clean Pt(111), one impact of a neutral 4 eV Xe atom, incident at 45° from the normal, on a line that passes 1.31 Å from Pt at the top and 1.61 Å from Pt at the top, slab at 0 K | r2SCAN molecular dynamics (remark: not checked against measurements; one trajectory, not a mean) | outgoing kinetic energy of the scattered xenon projectile 2.63 eV | scattered Xe energy normalized to its incident energy 65.7 % | polar emission angle of reflected xenon, measured from the target normal 55 degrees | angle between the incoming and outgoing velocity vectors of the reflected xenon 80 degrees